Compound; Symmetry; Case; Method; Energy of ordering from the cluster expansion of a machine-learned force field [meV atom⁻¹]
Sc4ZrN4; C2/m, #12; pair: Sc Zr; PET-MAD, in a cluster expansion on structures that the potential relaxed and DFT didn't; 7